First-principles data

When the 193Ir Mössbauer parameters of BaNi2Ir (R3m, rhombohedral) is calculated with r²SCAN, the Ir isomer shift δ (vs. Ir metal) is 2.13 mm/s.